Simulation summary

Calculations on an O atom (bonded to 1 In, 1 Ga and 2 Zn; 3.05 Å from the defect) at interstitial H (charge -1; as H on metal; nearest metals In at 1.8 Å, Zn at 1.9 Å, Zn at 2.1 Å, Zn at 2.3 Å and In at 3.2 Å) in amorphous InGaZnO4 (cooled at 3 K/ps) with LAK on r²SCAN geometries (remark: such values missed their lab check; a learned potential made the glass; usually not the lowest form at this charge; includes a lasting rearrangement of the glass) yield a ¹⁷O QCC (C_Q) of -3.71 MHz.